Calculated properties

Compound	Space group	System	Method	κ_L along a in a single 100 nm grain [W m-1 K-1]	Grain-interior phonon thermal conductivity parallel to b at 100 nm grain size [W m-1 K-1]	κ_L along c in a single 100 nm grain [W m-1 K-1]
Ca2FeN2	C2/m, no. 12	600 K	r²SCAN	3.5	3.7	2.7
CaAl2Se2S2	Cccm, no. 66	600 K	r²SCAN	1.5	0.68	0.56
AgCuAl2S4	I-42m, no. 121	600 K	r²SCAN	1.7	1.7	0.63
Zn3Mn9O16	P-4m2, no. 115	600 K	r2SCAN+U	6.3	6.3	3.0
Sr3SbBO3	P6_3/mmc, no. 194	600 K	r²SCAN	1.3	1.3	1.2
CaAl2As2O7	R32	at 300 K	r²SCAN	4.7	4.7	3.4
V3OF5	C2/m, no. 12	600 K	r2SCAN+U	4.4	3.5	3.6
SnTaO3	C2, no. 5	300 K	r²SCAN	3.1	2.9	1.7
Al2Se2S	Imm2, no. 44	300 K	r2SCAN+rVV10	12	5.5	4.8
Mg2ZnMoN4	I-42m, no. 121	300 K	r²SCAN	13	13	8.9
AgSb5O13	Cmcm, no. 63	300 K	r²SCAN	3.6	2.7	1.8
MgBeSe2	Cm	at 600 K	r²SCAN	4.5	6.5	4.6